formula; space group; case; theory; remark; result; experiment
In2Ga2S3Se; Cm; +3% biaxial strain in the (100) plane, other dimensions held; SevenNet-0+D3(BJ) (machine-learned potential); -; "energy relative to the unstrained cell 13.90 meV/atom; mean in-plane stress, positive in tension 2.789 GPa"; -
Cd3S4SeZn2; Cm, no. 8; -; optPBE-vdW; -; mean electron effective mass 0.12 electron masses; -
α-cobalt; P63/mmc, no. 194; +4.5% shear strain between [1-100] and [0001]; DFT-LDA; -; net magnetic moment 1.61 μB per atom; unstrained Co (P63/mmc): saturation moment per atom = 1.72 μB (from saturation magnetisation)
ClFGdI; R3m, no. 160; -; HSE06+D3(BJ); without LO-TO splitting; highest zone-center phonon frequency 343 cm⁻¹; -